{"formula": "diffusion of the interstitial C along the (211) twin boundary in θ-CuAl2", "xc": "RPBE", "remark": "not checked against measurements", "ΔE_seg (reference: same defect in bulk CuAl2, negative = segregation favored) [eV]": -0.14}
{"formula": "diffusion of the Al vacancy along the metastable form of the coincidence interface of Al-terminated θ-CuAl2(001) with N-terminated WC-type TaN(0001)", "case": "matched at 3:15 surface cells, rotated by 15°, TaN strained by 0.1% and -3.7%", "xc": "GGA-PBEsol", "remark": "the same calculation in r2SCAN missed its lab check; an idealized interface; the clean interface may be only metastable; a lower structure may exist", "ΔE_seg (reference: same defect in bulk CuAl2, negative = segregation favored) [eV]": -1.29}